Computed values

r2SCAN meta-GGA run on V2NiPd6 (space group Fmmm) finished: local magnetic moment on V = 1.34 μ_B, local magnetic moment on Ni = -0.34 μ_B
r2SCAN+rVV10 run on AgBr4Cl (space group P-1) finished: E_f = -0.16 eV per atom